compound; case; functional; remark; result
monoclinic hafnia; tin–nitrogen complex (Sn_Hf–Nᵢ), charge -1, on the O site with 3 Hf at 2.04 to 2.14 Å, atom: O with 2 Hf at 2.01 to 2.06 Å and 1 Sn at 2.19 Å, 2.2 Å from the defect; HSE06 ΔSCF on r²SCAN geometries; such values missed their lab check; "core-level O 1s binding-energy shift (relative to the same site in the perfect crystal) -0.41 eV; core-level O 1s binding-energy shift (relative to the mean over O's sites in the perfect crystal) -0.67 eV"
underdense amorphous InGaZnO₄ of density 5.53 g/cm³; "In atom (neighbours O at 2.05, 2.07, 2.11 and 2.12 Å; nearest metal Zn at 3.09 Å; 2.28 Å from the defect) at an O vacancy (charge +1; the missing O was bonded to 1 In, 1 Ga and 2 Zn; nearest metals Ga at 1.8 Å, Zn at 2.0 Å, In at 2.3 Å, Zn at 2.6 Å and Ga at 3.5 Å)"; LAK on r²SCAN geometries; "not checked against measurements; a learned potential made the glass; the isotropic part lacks core polarization; this form is never the stable one in HSE06"; "isotropic ¹¹⁵In hyperfine coupling 343 MHz; principal ¹¹⁵In hyperfine value (smallest in size) 329 MHz; principal ¹¹⁵In hyperfine value (middle in size) 332 MHz; principal ¹¹⁵In hyperfine value (largest in size) 368 MHz"
clean Si(100)-p(2×2) with buckled dimers; "surface Si atom (bonded to 3 Si, and to Cl of the adsorbate; 0.4 Å below the adsorbate-free surface's top heavy atom; one of 2 alike) beside intact adsorbed TaCl5, at a coverage of 0.85/nm²"; r²SCAN+rVV10; "partly dissociated, with a bond stretched by over 18%; at best metastable, as a reacted form is lower"; "shortest bond length Si-Si 2.34 Å; longest bond length Si-Si 2.40 Å; bond length Si-Cl (to the adsorbate) 2.29 Å"
O at the (11-23)[1-100] symmetric tilt grain boundary in hcp Ru; 1.21 solute atoms per nm²; RPBE; the same calculation in r2SCAN missed its lab check; segregation energy from its most stable site in bulk Ru (negative if bound) (most stable site) -1.60 eV